First-principles data

Compound & Space group & System & Method & Result \\
\hline
Li$_3$Mg$_5$PbSb$_3$ & #160 & - & r2SCAN+rVV10 & equilibrium crystal shape (ECS) flatness 1 \\
silver tellurate & #15 & - & DFT-r2SCAN & magnetic moment 0.0 Bohr magnetons per atom \\
B2 YMg & Pm-3m & - & r2SCAN+rVV10 & volumetric mass density 3.42 g/cm^3; crystal binding energy relative to isolated atoms 3.19 eV atom⁻¹; Fermi-level density of states 1.199 per eV per atom \\
Ta$_6$W & #148 & (32-51) facet & DFT-PBEsol & E$_{surf}$ 3.0 J/m² \\